According to r2SCAN, the RbAuSn₃(101) surface (I4mm, No. 107) has a surface energy of 0.44 J/m2.
According to r²SCAN+rVV10, the HfSe₂S(100) surface (P2₁/m, No. 11) has a surface energy of 0.33 J/m2.
At the r2SCAN level, the MoGaGe(112̄1) surface (P3₂12, No. 153) shows a surface energy of 1.66 J/m2.
According to r²SCAN+rVV10, the (10-2) surface of VS3 (P21/m) (remark: may be polar) has a surface energy of 0.42 J/m2.
According to r2SCAN, the (01-12) surface of Ru4AlGe3 (R3) has a surface energy of 2.12 J/m2.
According to r²SCAN+rVV10, the CaZn₅(101̄0) surface (P6/mmm, No. 191) has a surface energy of 1.22 J/m2.
According to r2SCAN, the Al₂₇P₂₆N(110) surface (F4̄3m, No. 216) has a surface energy of 1.00 J/m2.
According to r²SCAN+rVV10, the (001) surface of Y4ThN5 (I4/m) has a surface energy of 1.34 J/m2.
According to r2SCAN, the Sc₂Se₂S(010) surface (C2/m, No. 12) has a surface energy of 0.47 J/m2.
At the r2SCAN level, the FeSi-type PtAl(110) surface shows a surface energy of 1.90 J/m2.
According to r2SCAN, the CaAu₂P₄(117) surface (Fddd, No. 70) (remark: perhaps lowered by a distortion) has a surface energy of 0.44 J/m2.
According to r2SCAN, the (11-20) surface of ZnIn4P4S (R3m) has a surface energy of 0.65 J/m2.
At the r2SCAN level, the GaGeO₂(011̄8) surface (R3̄m, No. 166) shows a surface energy of 0.65 J/m2.
At the r2SCAN level, the (20-21) surface of Ta2AuAl3 (P63/mmc) shows a surface energy of 2.00 J/m2.
At the r2SCAN level, the Zn₂Sn₂As₃P(210) surface (C2, No. 5) shows a surface energy of 0.74 J/m2.
At the r²SCAN+rVV10 level, the ZrP₂(102) surface (Pnma, No. 62) shows a surface energy of 1.44 J/m2.